First-principles data

CuAl2-type AgIn2, under biaxial strain of -1% in the (001) plane; DFT (PBEsol) (remark: doubtful); elastic strain energy: 1.901 meV atom⁻¹
c-BP, under biaxial strain of -1.5% in the (001) plane; DFT (r2SCAN); elastic strain energy: 7.003 meV atom⁻¹; mean biaxial stress (tension positive): -6.456 GPa
KLiTe [P4/nmm, #129], uniaxially strained by +2% along [001], zero transverse strain; DFT (LDA); elastic strain energy: 1.098 meV atom⁻¹; uniaxial stress (tension positive): 0.677 GPa
rocksalt BaS, under biaxial strain of -0.5% in the (001) plane; PET-OMAD-S (machine-learned potential); elastic strain energy: 0.555 meV atom⁻¹; mean biaxial stress (tension positive): -0.567 GPa